V3CrRh (C2/m, No. 12) by r2SCAN meta-GGA → volume 13.1 Å³ per atom
Mg3Rh13 (Amm2, No. 38) by r2SCAN meta-GGA → energy of formation -0.14 eV per atom
low-temperature LaIr2Si2 by r2SCAN meta-GGA → colour CIELAB (L*) 71, colour CIELAB (a*) 0.00, colour CIELAB (b*) 0.00, colour CIELAB (C*) 0.00
Y2Cu3ZnAl4 (P-4m2) by r2SCAN meta-GGA → states at the Fermi level per eV per atom of its element (Y 4d) 0.90, states at the Fermi level per eV per atom of its element (Cu 3d) 0.11, states at the Fermi level per eV per atom of its element (Zn 3d) 0.015, states at the Fermi level per eV per atom of its element (Al 3p) 0.38